Computed values

crystal	symmetry	method	V/N [Å3/atom]
LaMgIrZn2	Imm2	r2SCAN	20.1